Calculated properties

diamond-cubic Ge (space group Fd-3m, no. 227), substitutional silver (Ag_Ge), at the measured lattice, charge -2, spin 1/2, about Cs symmetry, nucleus: Ge with 4 Ge at 2.44 to 2.46 Å, 2.44 Å from the atom with the most spin, mean of 2 alike | HSE06 (remark: probably depends on the cell's size; sensitive to the k-mesh; the isotropic part lacks core polarization) | ⁷³Ge principal hyperfine coupling constant of smallest magnitude -4.17 MHz | ⁷³Ge A-tensor principal component (second largest in magnitude) -4.76 MHz | principal ⁷³Ge HFCC of greatest magnitude -8.93 MHz
argutite (GeO2), vanadium on the germanium site, charge 0, spin 1/2, about D2h symmetry, nucleus: Ge with 6 O at 1.87 to 1.92 Å, 2.89 Å from the atom with the most spin, mean of 2 alike | HSE06 (remark: the isotropic part lacks core polarization) | ⁷³Ge principal hyperfine coupling constant of smallest magnitude -25.3 MHz | ⁷³Ge A-tensor principal component (second largest in magnitude) -25.5 MHz | principal ⁷³Ge HFCC of greatest magnitude -26.9 MHz
zinc-blende Si0.5Ge0.5 (space group F-43m, no. 216), vanadium in an interstitial position, an ordered alloy, charge +1, spin 2, about Td symmetry, nucleus: Ge with 4 Si at 2.40 to 2.46 Å and 1 V at 2.81 Å, 2.81 Å from the atom with the most spin, mean of 6 alike | HSE06 (remark: the ground state is unsure; a mean over unlike nuclei or directions; the isotropic part lacks core polarization) | ⁷³Ge principal hyperfine coupling constant of smallest magnitude -0.88 MHz | ⁷³Ge A-tensor principal component (second largest in magnitude) 1.67 MHz | principal ⁷³Ge HFCC of greatest magnitude 2.32 MHz
alpha-Al2O3 (space group R-3c, no. 167), germanium on the aluminum site complexed with zinc on the aluminum site (Ge_Al–Zn_Al), charge +1, spin 1/2, about C1 symmetry, nucleus: Ge with 6 O at 1.81 to 1.96 Å, part of the defect, 3.22 Å from the atom with the most spin | HSE06 (remark: the isotropic part lacks core polarization) | ⁷³Ge principal hyperfine coupling constant of smallest magnitude 1.12 MHz | ⁷³Ge A-tensor principal component (second largest in magnitude) 1.19 MHz | principal ⁷³Ge HFCC of greatest magnitude 1.27 MHz
monoclinic ZrO2 (space group P2_1/c, no. 14), carbon on the oxygen site complexed with germanium on the zirconium site (C_O–Ge_Zr), charge -1, spin 1/2, on the O site with 4 Zr at a mean 2.21 Å, about C1 symmetry, nucleus: Ge with 3 O at 1.81 to 1.87 Å and 1 C at 1.91 Å, part of the defect, 1.91 Å from the atom with the most spin | HSE06 (remark: this charge is never the stable one; the isotropic part lacks core polarization) | ⁷³Ge principal hyperfine coupling constant of smallest magnitude 29.7 MHz | ⁷³Ge A-tensor principal component (second largest in magnitude) 31.3 MHz | principal ⁷³Ge HFCC of greatest magnitude 32.3 MHz